Computed values

According to rev-vdW-DF2//r²SCAN+rVV10, the etch step H(g) → H (on the site's own Si), with the surface's Si-C parted (the first reaction of H• near the Si-O back bond of (*CH2)2(*O)SiF; CH2 in place of two of the site's O neighbours) on α-cristobalite SiO₂(101) at a single-silanol coverage of 4.9 groups/nm² (1.63 nm² surface cell) (remark: r2SCAN+rVV10 missed its lab check on barriers; another bond may react more easily; semilocal DFT tends to lower or remove radicals' barriers) has a ΔE‡ relative to the adsorbed reactants of 0.58 eV, an ETS (relative to separated reactants) of 0.48 eV and a reverse barrier of 0.38 eV.